According to PBEsol, the band of the bend of OH bonded to Ru and Si (one mode per cell) at the reacting site after the step O-Ru(C5H5)* + HCOOH → O-Ru(O2CH)* + CpH (earlier: RuCp2 binds at O-H and loses Cp as CpH) on α-cristobalite SiO2(101) with a single-silanol density of 4.9 nm⁻² (1.6 nm² cell) (remark: not checked against measurements; the product may have lower forms) has an absolute IR intensity A per cell (E-field perpendicular to the surface) of 49 km/mol.